DFT results

Calculations on tetragonal LiO (space group P4₂/mmc, No. 131) with DFT (PBEsol) yield a density of states within about 0.2 eV of the Fermi energy of 0.413 states/eV per atom.
With RPBE, we obtain for Co2Ni2GeSi3 (space group Pm) a formation energy per atom of -0.4 eV per atom.
With DFT (PBE), we obtain for monoclinic Ga₃InCo₃V₉ (space group Pm, No. 6) a formation energy per atom of -0.1 eV per atom.
With WC, we obtain for rhombohedral GaBN₂ (space group R3m, No. 160) (at 20 GPa) a direction-averaged hole mass mh (harmonic mean) of 0.610 m_0.